Simulation summary

ScAl2Ge [P4/mmm]
functional: r2SCAN meta-GGA
germanium 4p occupation number per atom: 2.8
barycentre of the filled part of the Ge 4p band referenced to the Fermi energy: -3.83 eV

C15H15N3O2 [P-1, #2]
functional: r2SCAN+rVV10
calculated E_g (direct): 1.53 eV

NpCr2Ge2 [Immm]
functional: r2SCAN meta-GGA
Bader partial charge averaged over Np sites: 1.40 e
Bader partial charge averaged over Cr sites: 0.48 e
Bader partial charge averaged over Ge sites: -1.18 e

La6AgZn3 intermetallic [P21/m, #11]
functional: r2SCAN meta-GGA
⟨V_Bader⟩(La): 27.6 Å3
⟨V_Bader⟩(Ag): 32.4 Å3
⟨V_Bader⟩(Zn): 27.8 Å3

CoPtCu intermetallic [P4/nmm, #129]
functional: r2SCAN meta-GGA
⟨V_Bader⟩(Co): 10.6 Å3
⟨V_Bader⟩(Pt): 16.5 Å3
⟨V_Bader⟩(Cu): 10.9 Å3

KNaTeCl6 [P312, #149]
functional: r2SCAN+rVV10
band center ε_3p − E_VBM of occupied Cl states: -1.77 eV

Mn2FeNi intermetallic [P4mm, #99]
functional: r2SCAN meta-GGA
⟨V_Bader⟩(Mn): 12.9 Å3
⟨V_Bader⟩(Fe): 12.2 Å3
⟨V_Bader⟩(Ni): 13.1 Å3

Hf2MnSi2 [C2/m]
functional: r2SCAN meta-GGA
heat of formation: -0.7 eV atom⁻¹

EuRh2P2 (europium rhodium phosphide) [I4/mmm, #139]
functional: r2SCAN meta-GGA
unscreened free-electron (Drude) plasma energy: 2.84 eV
minimum unscreened plasma energy over polarizations: 2.34 eV
energy of the lowest-lying plasmon: 16.92 eV
−ε′/ε″ (633 nm): 0.04
solar absorptance of an opaque sample: 45 %
luminous transmittance of a 10 nm thick film: 31 %

CaRh2Ga2 intermetallic [P4/nmm, #129]
functional: r2SCAN meta-GGA
reflectance at 450 nm: 57 %
reflectance at 550 nm: 59 %
reflectance at 633 nm: 63 %
reflectance at 650 nm: 63 %

KWCl6 (potassium tungsten chloride) [C2/c, #15]
functional: r2SCAN+U+rVV10
conduction-band effective mass along b: 4.0 m0
m_e* at 11° from [101]: 11 m0
m_e* at 10° from [10−1]: 31 m0

Mn3TiO8 (manganese titanium oxide) [P63mc, #186]
functional: r2SCAN+U
elastic stiffness C11: 302 GPa
elastic stiffness C12: 93.8 GPa
elastic stiffness C13: 89.5 GPa
elastic stiffness C33: 212 GPa
elastic stiffness C44: 68.3 GPa

Sc3ZnIn2 intermetallic [P4/mmm, #123]
functional: r2SCAN meta-GGA
elastic stiffness C11: 102 GPa
elastic stiffness C12: 60.9 GPa
elastic stiffness C13: 65.7 GPa
elastic stiffness C33: 93.0 GPa
elastic stiffness C44: 70.1 GPa
elastic stiffness C66: 67.0 GPa

Pd12Au3Sn intermetallic [P4/mmm, #123]
functional: r2SCAN meta-GGA
ε′(633 nm): -10
imaginary dielectric function ε_2(633 nm): 17

Ti2Nb6Mo intermetallic [P-1, #2]
functional: r2SCAN meta-GGA
plasma frequency ω_p: 4.85 eV
root-mean-square Fermi velocity: 3.62 ×10⁵ m/s
interconnect figure of merit ρλ: 8.54 ×10⁻¹⁶ Ω m²
lowest free-carrier plasma energy: 4.55 eV
largest principal value of ω_p: 5.10 eV
resistivity scaling figure of merit ρλ for the best axis: 7.79 ×10⁻¹⁶ Ω m²

CsAgMoBr6 (cesium silver molybdenum bromide) [C2, #5]
functional: HSE06 hybrid DFT
maximum absolute local magnetic moment on Mo (atomic-sphere integration): 2.13 μB
maximum absolute local magnetic moment on Ag (atomic-sphere integration): 0.29 μB
maximum absolute local magnetic moment on Br (atomic-sphere integration): 0.12 μB

Nb3Rh2Pd [P4/mmm]
functional: r2SCAN meta-GGA
perceptual lightness L*: 84
a* (CIELAB colour): -3
b* coordinate in CIELAB colour space: 6
C*: 6

ThCoGe (thorium cobalt germanide) [Cmcm, #63]
functional: r2SCAN meta-GGA
ε′(633 nm): 1.9
imaginary dielectric function ε_2(633 nm): 13

SrCuMnS3 (strontium copper manganese sulfide) [P21/m, #11]
functional: r2SCAN meta-GGA
maximum local spin magnetic moment μ_spin within a sphere: 3.76 μB

Y5Ni2Cu intermetallic [I4/mcm, #140]
functional: r2SCAN meta-GGA
d_NN(Ni–Ni): 2.64 angstrom
minimum Y–Ni interatomic distance: 2.85 angstrom
minimum Y–Cu interatomic distance: 3.17 angstrom

H2Te [P21/m, #11]
functional: r2SCAN+rVV10
ε′(633 nm): -5.8
imaginary dielectric function ε_2(633 nm): 0.98

Ba2O(OH)2 [C2/m, #12]
functional: r2SCAN meta-GGA
energy offset between the first and second valence bands: 0.22 eV

RbIn2UBr8 (rubidium indium uranium bromide) [P2/m, #10]
functional: r2SCAN+rVV10
magnetic moment per atom: 0.0 Bohr magnetons per atom

Cr4GeSiC2 [P-6m2, #187]
functional: r2SCAN meta-GGA
ε′(633 nm): 4.0
imaginary dielectric function ε_2(633 nm): 20